Computed values

[PBEsol] C diffusion along the Σ5(210)[001] symmetric tilt GB in bcc Mo (remark: the same calculation in r2SCAN missed its lab check): segregation energy from its most stable site in bulk Mo (negative if bound) = -2.34 eV